Simulation summary

At the DFT (r2SCAN) level, tetragonal MoGa₃ [I4/mmm] shows a V/N of 15 A^3/atom.

According to DFT (r2SCAN), PbTiO3 [R3m] has a high-frequency relative permittivity of 6.75. Experiment gives PbTiO3 (P4mm) an electronic permittivity of 6.25.

According to DFT (r2SCAN), rhombohedral ThZr(CN₂)N₂ [R3m] has an energy above the convex hull of competing phases of 20 meV/atom.

At the DFT (r2SCAN) level, cubic Cu₂BeZn [Fm3̄m] shows a lowest plasma energy Ep over electric-field directions of 9.62 eV, a solar absorptance of a flat surface of 12 %, a negative of the ratio of the real to the imaginary part of the permittivity at 800 nm of 11.73, a reflectance at 800 nm of 97 % and a T_vis (daylight, 10 nm thick film) of 63 %.

According to a calculation of effective masses (r2SCAN on HSE06+D3's structure, without spin-orbit coupling), orthorhombic LuSI [Pmmn] has a smallest principal effective mass of holes of 0.70 m₀, a maximum eigenvalue of the hole effective-mass tensor of 0.98 m₀, a vertical energy spacing from the valence band edge to the next band below of 0.36 eV, a closest approach in energy of the next band to the lowest conduction band in the vicinity of the CBM of 0.38 eV and a minimum energy spacing between the highest and second-highest valence bands near the band edge of 0.02 eV.

According to DFT (r2SCAN), rhombohedral NaPtH₂ [R3̄m] has an enthalpy of formation of -0.2 eV per atom.

At the DFT (r2SCAN) level, monoclinic CaMg₂GaN₃ [Cm] shows a crystal density of 3.53 g/cc, an energy above the convex hull of competing phases of 105 meV/atom and a crystal binding energy relative to isolated atoms of 4.04 eV per atom.

At the hybrid DFT (HSE06) level, rhombohedral Ag₂AlIO₆ [R3] shows a calculated direct band gap of 2.07 eV.

At the DFT (PBEsol) level, TaH2 [Fm-3m] shows a superconducting coherence length in the clean limit of 102 nm, a twice the first moment of the Eliashberg function α²F(ω) of 1449 meV², a spread of SC gap Δ(k) over the FS of 33 %, a London magnetic penetration depth of the defect-free crystal of 40 nm and a logarithmic average phonon frequency ω_log of 15.1 meV.

According to DFT (r2SCAN), rhombohedral NaLa₃Zn₄I₂ [R3̄m] has a plasma frequency anisotropy ωp,mid/ωp,min of 4.7.

According to DFT (r2SCAN), cubic V₆GaSi [Pm3̄] has a V/N of 13 A^3/atom.

According to optB86b-vdW, GeIBr [Pmmn] has a V/N of 33 A^3/atom.

At the DFT (r2SCAN) level, cubic NbOsSb [F4̄3m] shows a net magnetization of 0.0 μ_B/atom.

At the r2SCAN, Reuss's bound at 300 K level, orthorhombic YRu₂B₂ [Fddd] shows a r2SCAN Reuss-averaged bulk modulus at 300 K of 184.4 GPa.

At the DFT (r2SCAN) level, orthorhombic InAlN₂ [Pna2₁] shows an enthalpy of formation of -0.9 eV per atom.

According to r2SCAN+U, cubic CaNiO₂ [Fd3̄m] has a minimum energy spacing between the highest and second-highest valence bands near the band edge of 0.00 eV, a smallest principal effective mass of holes of 1.49 m₀, a maximum eigenvalue of the hole effective-mass tensor of 1.49 m₀, a vertical energy spacing from the valence band edge to the next band below of 0.00 eV, an abs(Ec↑ − Ec↓) of 0.10 eV and an abs(Ev↑ − Ev↓) of 0.51 eV.